formula  case  theory  distance from Fe to O (the nearest O) [Å]  stretching force constant between Fe and O (the nearest O) [eV/Å²]  distance from Fe to O (the 2nd to 3rd nearest O) [Å]  stretching force constant between Fe and O (the 2nd to 3rd nearest O) [eV/Å²]  distance from Fe to O (the 4th to 5th nearest O) [Å]  stretching force constant between Fe and O (the 4th to 5th nearest O) [eV/Å²]
wurtzite ZnO  iron interstitial defect, charge +2, 4 unpaired electrons  hybrid DFT (HSE06)  1.89  12.0  2.23  1.0  2.23  1.3